Calculated properties

DFT (PBEsol) predicts that Ga5AlP6 [No. 8] ((001) plane strained biaxially by -1%) has a longest center-to-vertex distance in the Ga coordination polyhedron of 2.354 Å and an out-of-plane strain normal to (001) of 0.491 %.
DFT (r2SCAN) gives YSc4GaN6 [No. 65] ((010) plane strained biaxially by -1.6%) a longest center-to-vertex distance in the Ga coordination polyhedron of 2.255 Å and an out-of-plane strain normal to (010) of 1.089 %.
DFT (PBE) gives GaAl2P3 [No. 9] ((010) plane strained biaxially by +2.4%) a longest center-to-vertex distance in the Ga coordination polyhedron of 2.434 Å and an out-of-plane strain normal to (010) of -1.230 %.
DFT (PBE) predicts that monoclinic GaAlO3 (under uniaxial strain of -3% in the [010] direction) has a longest center-to-vertex distance in the Ga coordination polyhedron of 2.103 Å and a ⟨ε⊥⟩ of 0.838 %.
DFT (PBEsol) predicts that CsGa7 [No. 166] (remark: doubtful) has a longest center-to-vertex distance in the Ga coordination polyhedron of 2.830 Å.
DFT (LDA) gives Fe2GaAs [P21] (+2% biaxial strain in the (001) plane) a longest center-to-vertex distance in the Ga coordination polyhedron of 2.898 Å and an out-of-plane strain normal to (001) of -1.841 %.
DFT (PBEsol) gives Ga2Al2P3As [No. 6] (under uniaxial strain of +1.2% in the [100] direction) a longest center-to-vertex distance in the Ga coordination polyhedron of 2.441 Å and a ⟨ε⊥⟩ of -0.289 %.
DFT (PBEsol) predicts that GaAlNP [Cm] (-1% biaxial strain in the (010) plane) has a longest center-to-vertex distance in the Ga coordination polyhedron of 2.253 Å and an out-of-plane strain normal to (010) of 0.652 %.
DFT (PBEsol) gives Sc2InGa3N6 [Pm] (+2% biaxial strain in the (001) plane) a longest center-to-vertex distance in the Ga coordination polyhedron of 2.318 Å and an out-of-plane strain normal to (001) of -0.884 %.
DFT (PBEsol) gives In2GaAl3P6 [No. 8] (under uniaxial strain of +1% in the [010] direction) a longest center-to-vertex distance in the Ga coordination polyhedron of 2.405 Å and a ⟨ε⊥⟩ of -0.267 %.
DFT (PBEsol) gives GaAl5Sb3As3 [No. 6] (under uniaxial strain of +1.5% in the [001] direction) a longest center-to-vertex distance in the Ga coordination polyhedron of 2.634 Å and a ⟨ε⊥⟩ of -0.316 %.
DFT (PBEsol) predicts that InGa2P3 [Imm2] (at 4 GPa) has a longest center-to-vertex distance in the Ga coordination polyhedron of 2.336 Å and a volume change of -4.511 %.
DFT (PBEsol) predicts that GaVC2 [No. 8] ((001) plane strained biaxially by +4.5%) has a longest center-to-vertex distance in the Ga coordination polyhedron of 2.115 Å and an out-of-plane strain normal to (001) of -4.268 %.
DFT (r2SCAN) gives In4GaAlN6 [No. 8] (under uniaxial strain of -3.6% in the [100] direction) a longest center-to-vertex distance in the Ga coordination polyhedron of 1.966 Å and a ⟨ε⊥⟩ of 1.084 %.
DFT (PBEsol) predicts that BaSrGa4Te8 [No. 5] (under uniaxial strain of +0.75% in the [001] direction) has a longest center-to-vertex distance in the Ga coordination polyhedron of 2.655 Å and a ⟨ε⊥⟩ of -0.198 %.
rev-vdW-DF2 predicts that CuGaO2 [No. 36] ((001) plane strained biaxially by +1%) has a longest center-to-vertex distance in the Ga coordination polyhedron of 2.009 Å and an out-of-plane strain normal to (001) of -1.320 %.